DFT results

1. tetragonal Ni4PtFe4Mn in #99: SevenNet-l3i5 (machine-learned potential) (remark: doubtful: it relaxed to a cell whose proportions differ from the given one's by over 8%; without LO-TO splitting) top optical phonon 441 cm⁻¹
2. tetragonal Al3CuNi2 in #123: GGA-PBEsol (remark: without LO-TO splitting) top optical phonon 363 cm⁻¹